When rhombohedral Ga2NAs (R3m) (+1.5% uniaxial strain parallel to [1-100]) is calculated with PBEsol, the DOS within ~0.2 eV of E_F is 0.135 states/eV per atom. We ran r2SCAN+rVV10 on CeLaFe4 (F-43m) (remark: doubtful: it includes the strain energy of another functional's geometry) and found that its formation energy from the elements is 0.19 eV atom⁻¹. We ran r²SCAN on orthorhombic ordered Mg0.5Zn0.5O (Cmmm) (under biaxial strain of -1.6% in the (001) plane) and found that its total energy per atom referenced to zero strain is 2.540 meV/atom and its mean biaxial stress (tension positive) is -1.989 GPa. When monoclinic ordered Mg0.25Hg0.75S (Pm) is calculated with SevenNet-0+D3(BJ) (machine-learned potential), the cell volume per atom is 25.1 Å^3/atom.